Crystal, Symmetry, Theory, "Signed inversion gap at the r2SCAN level (positive if normal, negative if inverted) [eV]"
orthorhombic LiTa₃N₄, #51, r2SCAN with spin-orbit coupling, -1.23
tetragonal ordered In₀.₅Al₀.₅Te, #140, r2SCAN with spin-orbit coupling, 1.05
monoclinic Bi₆Po₂Te₄Se₃, #12, r2SCAN with spin-orbit coupling, -0.77
monoclinic Bi₂PoTe₂, #12, r2SCAN with spin-orbit coupling, -0.87
orthorhombic SbAs, #55, r2SCAN with spin-orbit coupling, -0.01
NaCdAs, Pnma, r2SCAN with spin-orbit coupling, 0.05
orthorhombic AgAsSe, #62, r2SCAN with spin-orbit coupling, -0.30
orthorhombic Cs₂HgPb, #63, r2SCAN with spin-orbit coupling, 0.67